DFT results

According to transition-state theory on r²SCAN+rVV10 (no better than guessing on published processes), the initial uptake of tricarbonyl(trimethylenemethane)ruthenium after the inhibitor N,N-dimethylaniline (100 Pa; a layer with a one-molecule gap in each cell wherever it stays) on bare Ru(0001) versus methylated amorphous SiO<sub>2</sub> (a model of SiOCH), with 2.8 Si-CH<sub>3</sub> and 1.4 OH per nm² (precursor pressure of 10 Pa) (remark: this method missed its lab check on sticking probabilities; first steps on ideal surfaces, not a film's selectivity; one patch of a glass that a learned potential made; the limits are for a further step that takes 1 s or no time; the slab may have a lower form; this approach missed its lab check on selectivity; uptake on Ru(0001) may be too high; uptake on SiOCH may be too low) has a lower estimate of log10 of the relative uptake rate, Ru(0001) vs. SiOCH, at T = 250 °C of 9.7, a lower estimate of log10 of the relative uptake rate, Ru(0001) vs. SiOCH, at T = 350 °C of 8.9, an upper bound for the uptake rate on Ru(0001) relative to that on SiOCH, as log10, at 250 °C of 11.1 and an upper bound for the uptake rate on Ru(0001) relative to that on SiOCH, as log10, at 350 °C of 12.2.